When MnVO4 (space group Cmmm, orthorhombic) (+1% biaxial strain in the (001) plane) is calculated with DFT (PBE), the density of states within about 0.2 eV of the Fermi energy is 0.442 states/eV per atom, the spin polarization ratio near the Fermi energy is 6.96 %, the maximum spin magnetic moment on a single atom is 2.829 Bohr magnetons, the E(ε) − E(0) is 1.872 meV per atom and the avg. in-plane stress (+ = tension) is 3.426 GPa.
When Ag2CuAl2 (space group Immm, orthorhombic) (+0.5% biaxial strain in the (001) plane) is calculated with DFT (r2SCAN), the density of states within about 0.2 eV of the Fermi energy is 0.286 states/eV per atom.
When TaTiN (space group P4/nmm, tetragonal) (+1% biaxial strain in the (100) plane, other dimensions held) is calculated with DFT (PBE), the density of states within about 0.2 eV of the Fermi energy is 0.993 states/eV per atom.
We ran SCAN on Co2GeSi (space group P4/mmm, tetragonal) (on the lattice of Ru2GeSi) and found that its density of states within about 0.2 eV of the Fermi energy is 0.315 states/eV per atom, its mean Fermi speed is 6.013 10⁵ m/s, its spin polarization ratio near the Fermi energy is 10.20 % and its maximum spin magnetic moment on a single atom is 0.993 Bohr magnetons.
We ran WC on LaTi2BiO6 (space group R32, rhombohedral) and found that its density of states within about 0.2 eV of the Fermi energy is 0.410 states/eV per atom.
When NaLiSc2Te4 (space group P4/mmm, tetragonal) is calculated with DFT (PBEsol) (remark: doubtful), the density of states within about 0.2 eV of the Fermi energy is 0.164 states/eV per atom.
When Heusler FeCo2Ge is calculated with revPBE (remark: doubtful), the density of states within about 0.2 eV of the Fermi energy is 0.550 states/eV per atom and the spin polarization ratio near the Fermi energy is -32.37 %.
We ran DFT-LDA on famatinite Cu3SbS4 (space group I-42m, tetragonal) (+0.75% biaxial strain in the (001) plane) (remark: doubtful) and found that its density of states within about 0.2 eV of the Fermi energy is 0.270 states/eV per atom.
We ran rSCAN on D023 ZrAl3 (space group I4/mmm) and found that its density of states within about 0.2 eV of the Fermi energy is 0.249 states/eV per atom.
When PbIrPAs (space group P3m1, trigonal) (-1% biaxial strain in the (0001) plane) is calculated with DFT-LDA, the density of states within about 0.2 eV of the Fermi energy is 0.414 states/eV per atom and the mean Fermi speed is 6.702 10⁵ m/s.
When AgInNF (space group P3m1, trigonal) is calculated with optB88-vdW, the density of states within about 0.2 eV of the Fermi energy is 0.494 states/eV per atom and the mean Fermi speed is 3.504 10⁵ m/s.
We ran DFT (PBEsol) on AuAgSn8 (space group C222, orthorhombic) and found that its density of states within about 0.2 eV of the Fermi energy is 0.462 states/eV per atom.
We ran DFT (PBEsol) on Mn2PCl (space group P3m1, trigonal) (spins ferromagnetic) and found that its density of states within about 0.2 eV of the Fermi energy is 0.700 states/eV per atom, its mean Fermi speed is 1.399 10⁵ m/s, its spin polarization ratio near the Fermi energy is -77.22 % and its maximum spin magnetic moment on a single atom is 3.587 Bohr magnetons.
When TaWN2 (space group P3m1, trigonal) (+0.8% biaxial strain in the (0001) plane) is calculated with DFT (PBEsol), the density of states within about 0.2 eV of the Fermi energy is 0.621 states/eV per atom, the E(ε) − E(0) is 1.415 meV per atom and the avg. in-plane stress (+ = tension) is 2.151 GPa.
We ran DFT (PBE) on CoPdNi2Ge4 (space group Pm, monoclinic) (-0.75% uniaxial strain along [100]) and found that its density of states within about 0.2 eV of the Fermi energy is 0.321 states/eV per atom.
When W3Re (space group Immm) (-1.6% uniaxial strain along [010]) is calculated with SCAN, the density of states within about 0.2 eV of the Fermi energy is 0.578 states/eV per atom and the mean Fermi speed is 6.757 10⁵ m/s.
We ran SCAN on CsGaOSe (space group Pmm2, orthorhombic) (at 1.5 GPa) and found that its density of states within about 0.2 eV of the Fermi energy is 0.112 states/eV per atom.
When Zn2SSe (space group R-3m) is calculated with PBE+SOC, the density of states within about 0.2 eV of the Fermi energy is 0.191 states/eV per atom and the mean Fermi speed is 4.001 10⁵ m/s.
When BaSn2PAs (space group P4mm, tetragonal) (at 6 GPa) is calculated with DFT (PBEsol) (remark: doubtful), the density of states within about 0.2 eV of the Fermi energy is 0.392 states/eV per atom.
When CaF2-type PtGa2 is calculated with WC, the density of states within about 0.2 eV of the Fermi energy is 0.387 states/eV per atom and the mean Fermi speed is 10.40 10⁵ m/s.
We ran DFT (r2SCAN) on CoNiAs2 (space group P-3m1, trigonal) (-0.8% uniaxial strain along [11-20]) and found that its density of states within about 0.2 eV of the Fermi energy is 0.638 states/eV per atom and its mean Fermi speed is 4.500 10⁵ m/s.
We ran DFT (PBE) on Nb3W3Zn4 (space group Amm2, orthorhombic) (-2.4% biaxial strain in the (010) plane) and found that its density of states within about 0.2 eV of the Fermi energy is 0.409 states/eV per atom, its E(ε) − E(0) is 21.91 meV per atom and its avg. in-plane stress (+ = tension) is -9.283 GPa.
When a 2D form of ReSSe is calculated with revPBE, the density of states within about 0.2 eV of the Fermi energy is 0.543 states/eV per atom.
We ran DFT (r2SCAN) on PtSi (space group P6_3/mmc, hexagonal) and found that its density of states within about 0.2 eV of the Fermi energy is 0.318 states/eV per atom, its mean Fermi speed is 9.719 10⁵ m/s and its relative energy vs. the Pnma polymorph is 97.50 meV per atom.